* an α-In2Se3-type monolayer of In2S2Se (S-In-S-In-Se from the bottom), relaxed from a polar start, fourfold metal below and sixfold above: r2SCAN+rVV10 (remark: not checked against measurements; another form is lower than the polar one) shortest In–S interatomic distance for In with 4 neighbours 2.39 Å, maximum In–S bond length for In with coordination number 4 2.53 Å, In–Se interatomic distance around In with 6 nearest neighbours 2.64 Å, In–S interatomic distance around In with 6 nearest neighbours 2.78 Å